First-principles data

Cd3B4O9 (space group No. 35) by a calculation of effective masses (r²SCAN on HSE06's structure, without spin-orbit coupling) => energy separation between the CBM and the opposite-spin conduction band edge 0.00 eV, energy of the next band above the CBM at the same k-point, relative to the CBM 1.67 eV, closest approach in energy of the top valence band to the next lower band around the VBM 0.00 eV, mh* along the lightest direction 2.44 m0, mh* along the heaviest direction 26.06 m0, absolute VBM offset between spin channels 0.00 eV
Sr4Nd4Ga3AlO16 (space group No. 1) by r2SCAN meta-GGA => energy separation between the CBM and the opposite-spin conduction band edge 0.00 eV, energy of the next band above the CBM at the same k-point, relative to the CBM 0.53 eV, closest approach in energy of the top valence band to the next lower band around the VBM 0.00 eV, mh* along the lightest direction 0.97 m0, absolute VBM offset between spin channels 0.00 eV, VB1–VB2 splitting at the VBM 0.05 eV
strontium dioxide (SrO2) (space group No. 139) by a calculation of effective masses (r²SCAN on HSE06's structure, without spin-orbit coupling) => energy separation between the CBM and the opposite-spin conduction band edge 0.00 eV, energy of the next band above the CBM at the same k-point, relative to the CBM 1.15 eV, closest approach in energy of the top valence band to the next lower band around the VBM 0.00 eV, mh* along the lightest direction 1.44 m0, mh* along the heaviest direction 4.98 m0, absolute VBM offset between spin channels 0.00 eV
La2(CN2)3 (space group No. 167) by a calculation of effective masses (r²SCAN on HSE06's structure, without spin-orbit coupling) => energy separation between the CBM and the opposite-spin conduction band edge 0.00 eV, energy of the next band above the CBM at the same k-point, relative to the CBM 0.13 eV, closest approach in energy of the top valence band to the next lower band around the VBM 0.00 eV, mh* along the lightest direction 1.52 m0, mh* along the heaviest direction 8.27 m0, absolute VBM offset between spin channels 0.00 eV
BaSm2O4 (space group No. 62) by a calculation of effective masses (r²SCAN on HSE06's structure, without spin-orbit coupling) => energy separation between the CBM and the opposite-spin conduction band edge 0.00 eV, energy of the next band above the CBM at the same k-point, relative to the CBM 0.67 eV, closest approach in energy of the top valence band to the next lower band around the VBM 0.00 eV, mh* along the lightest direction 3.92 m0, mh* along the heaviest direction 4.44 m0, absolute VBM offset between spin channels 0.00 eV
moissanite-6H (carborundum) by a calculation of effective masses (r²SCAN on HSE06's structure, without spin-orbit coupling) => energy separation between the CBM and the opposite-spin conduction band edge 0.00 eV, energy of the next band above the CBM at the same k-point, relative to the CBM 0.22 eV, closest approach in energy of the top valence band to the next lower band around the VBM 0.00 eV, mh* along the lightest direction 1.19 m0, mh* along the heaviest direction 1.21 m0, absolute VBM offset between spin channels 0.00 eV [measured: hole mass 1 m_e (6H, single overall value)]
kyawthuite (bismuth antimonate) by a calculation of effective masses (r²SCAN on HSE06's structure, without spin-orbit coupling) => energy separation between the CBM and the opposite-spin conduction band edge 0.00 eV, energy of the next band above the CBM at the same k-point, relative to the CBM 0.74 eV, closest approach in energy of the top valence band to the next lower band around the VBM 0.10 eV, mh* along the lightest direction 0.96 m0, mh* along the heaviest direction 17.26 m0, absolute VBM offset between spin channels 0.00 eV
Cd4B6O13 (space group No. 217) by a calculation of effective masses (r²SCAN on HSE06's structure, without spin-orbit coupling) => energy separation between the CBM and the opposite-spin conduction band edge 0.00 eV, energy of the next band above the CBM at the same k-point, relative to the CBM 4.01 eV, closest approach in energy of the top valence band to the next lower band around the VBM 0.00 eV, mh* along the lightest direction 7.40 m0, mh* along the heaviest direction 7.40 m0, absolute VBM offset between spin channels 0.00 eV
lead monoselenide (PbSe) (space group No. 63) by r2SCAN meta-GGA => energy separation between the CBM and the opposite-spin conduction band edge 0.00 eV, energy of the next band above the CBM at the same k-point, relative to the CBM 0.86 eV, closest approach in energy of the top valence band to the next lower band around the VBM 0.00 eV, mh* along the lightest direction 0.15 m0, mh* along the heaviest direction 2.41 m0, absolute VBM offset between spin channels 0.00 eV [measured: PbSe (Fm-3m): hole mass 0.34 m_e (weighted average)]
NaLi5MgTe4 (space group No. 15) by r2SCAN meta-GGA => energy separation between the CBM and the opposite-spin conduction band edge 0.00 eV, energy of the next band above the CBM at the same k-point, relative to the CBM 0.03 eV, closest approach in energy of the top valence band to the next lower band around the VBM 0.00 eV, mh* along the lightest direction 0.83 m0, mh* along the heaviest direction 2.25 m0, absolute VBM offset between spin channels 0.00 eV